Simulation summary

formula, system, functional, remark, result
dissociation of InH₃(C₂H₄) into InH₂(C₂H₄) and H in the gas phase, -, B2GP-PLYP-D3(BJ)//ωB97X-D3(BJ), not checked against measurements, BDE(0 K) 2.92 eV
a-Si₃N₄ slab terminated by NH₂ (4.3 nm⁻²) and NH (4.3 nm⁻²), "reaction [C2H3O2]* + Mo(cht)(CO)3 → [C2H3O2]Mo(cht)(CO)2* + CO (Mo(cht)(CO)3 = tricarbonyl(cycloheptatriene)molybdenum) at a full inhibitor layer of acetic acid (bound by AcOH + NH2* → C2H3O2* + NH3; 4.3 per nm²), less one molecule per cell,, 1.16 nm² supercell", optB88-vdW//r2SCAN+rVV10, not checked against measurements; its edge-sharing tetrahedra may be unusually reactive; one patch of a glass that a learned potential made; the slab has a lower form, "reaction energy with the products still adsorbed, referenced to the separated reactants -0.01 eV"
dehydrated amorphous SiO₂ surface exposing strained silicon atoms and bearing 1.4 free OH groups per square nanometer, "surface O atom (bonded to Si, and to Ta of the adsorbate; 0.9 Å below the adsorbate-free surface's top heavy atom) beside intact adsorbed TaCl5, surface concentration Γ = 0.69 nm⁻²", r2SCAN on r2SCAN+rVV10 geometries, "one small patch, and a learned potential made the glass; the surface is metastable, as it has a lower form; at best metastable, as a reacted form is lower; a bond of the surface opens", ground-state Bader charge of O -1.43 e; atoms-in-molecules (AIM) charge on O with the core vacancy present and its charge counted -0.85 e
*CHCO → *CHC + *O over Rh(111), -, harmonic transition-state theory on rev-vdW-DF2, this method missed its lab check on barriers, "log10 of the rate constant of the forward reaction in s⁻¹ at 200 °C -6.8; log10 of the rate constant of the forward reaction in s⁻¹ at 300 °C -3.4; log10 of the rate constant of the forward reaction in s⁻¹ at 400 °C -1.1; common logarithm of the rate constant of the back reaction in s⁻¹ per site, at 300 °C and unit coverages -1.2"
amorphous In-Ga-Zn-O (In:Ga:Zn = 10:1:1), "In atom (bonded to 6 O at 2.05 to 2.32 Å), quenched, defect-free, sample ID 1", LAK on r2SCAN geometries, "such values missed their lab check, which had only other elements; a learned potential made the glass", ¹¹⁵In quadrupole coupling C_Q (eQV_zz/h) -182 MHz
clean (110) surface of RuAl, "surface Ru atom (bonded to 6 Al and 4 Ru, and to 2 C of the adsorbate; 0.2 Å above the adsorbate-free surface's top heavy atom; one of 2 alike) beside intact adsorbed hexafluorobutadiene, surface concentration Γ = 1.00 nm⁻²", r2SCAN ΔSCF on r2SCAN+rVV10 geometries, "its lab check passed, but had no case like this; its calibration, in a metal, may not carry over; at best metastable, as a reacted form is lower", Ru 3d5/2 XPS peak position on a Fermi-referenced binding-energy scale calibrated with one measured line 279.12 eV
*SiF(CH₃)₃ → *Si(CH₃)₃ + *F over Mo(110), -, r2SCAN+rVV10//rev-vdW-DF2, not checked against measurements, ΔE of reaction with adsorbates at infinite separation -0.68 eV
gas-phase reaction COF2 → CF2 + O, -, a collision-limit estimate on ωB97M(2)//PBE0-D3(BJ), not checked against measurements, log₁₀ of the upper-bound high-pressure-limit rate coefficient in s⁻¹ at 200 °C -55.2; log₁₀ of the upper-bound high-pressure-limit rate coefficient in s⁻¹ at 300 °C -42.5; log₁₀ of the upper-bound high-pressure-limit rate coefficient in s⁻¹ at 400 °C -33.6
(N₂)_i in low-density a-InGaZnO₄ (ρ = 5.24 g cm⁻³), "averaged over sites adjacent to voids, E_F at the CBM, relative to N₂ gas", HISS, a learned potential made the glass; not checked against measurements; without dispersion, energy of formation for charge state 0 0.07 eV
"tetragonal (P42/nmc) ZrO2 with Si on 6.25% of the cation sites, with the dopants filling adjacent cation planes in turn, normal to the polar phase's b axis", "stress-free, Zr30Si2O64 cell", HSE06 on r2SCAN+rVV10 geometries, not checked against measurements, "top of the occupied states relative to that of the polar Pca2_1 phase, anion-aligned -0.16 eV; CBM relative to the polar Pca21 phase's CBM, anion-aligned 0.21 eV"
gas-phase bond cleavage in IrH₂F₂⁻ yielding IrH₂F + F⁻, -, ωB97M-V//ωB97X-D3(BJ), not checked against measurements, dissociation energy D_0 3.16 eV
Si₂N₂O glass, "reaction Si-O + NH3 → Si-NH2 + H-O of one molecule with one Si-O bond, one representative site, d(Si–O) = 1.61 Å, ∠Si–O–Si = 122°, attacked Si bound to 3 O + 1 N, leaving O to 2 Si", transition-state theory on r2SCAN+rVV10, "not checked against measurements; a learned potential made the glass; other bonds change too; may be several orders of magnitude too high; includes the molecule's move from another atom, where it may react more easily; the attacked bond doesn't fully break; no tunnelling or back reaction", "lg k at 25 °C (rate constant k in s⁻¹, reactant molecule already beside the bond) -32.0"